lanthanum on hafnium's site in a stack of monoclinic HfO2(010) sandwiched between TiN(001) electrodes, within the monoclinic HfO2 layer, d = 10.6 Å from the electrode's outermost plane, interface 1, 7 O neighbours, 9.4×10¹³ cm^-2 by HSE06 (remark: one site in one model) → charge state at the electrode Fermi level -1 e, ΔN_Bader of the electrode due to the defect (positive for electrons gained) -0.46, nearest-neighbor distance of the La atom, to O 2.21 Å, Q_Bader(La) 2.18 e
oxygen vacancy in Pt(111)/a-SiO2/Pt(111) stack, interface #2, 10.5 Å from the electrode's outermost atomic layer, in amorphous SiO2, CN = 2 (Si), 9.9×10¹³/cm² by LAK (remark: one site in one model; run without spin) → charge state at the electrode Fermi level 0.00 e, ΔN_Bader of the electrode due to the defect (positive for electrons gained) -0.01
interstitial O in a stack of amorphous Al2O3 between TiN(001) electrodes, 7.4 Å from the electrode's outer plane at interface 1, in the amorphous Al2O3, 8.6×10¹³ per cm² by HSE06 (remark: one site in one model; includes another atom's leaving its site) → charge state at the electrode Fermi level -2 e, ΔN_Bader of the electrode due to the defect (positive for electrons gained) -1.33, nearest-neighbor distance of the O atom, to Al 1.72 Å, Q_Bader(O) -1.68 e
O vacancy in Mo(110)/a-SiO2/Mo(110) with Δn_O = +1.8 nm⁻², interface #1, 9.2 Å from the electrode's outermost atomic layer, in amorphous SiO2, CN = 2 (Si), 8.9×10¹³/cm² by LAK (remark: one site in one model) → charge state at the electrode Fermi level 0.00 e, ΔN_Bader of the electrode due to the defect (positive for electrons gained) -0.01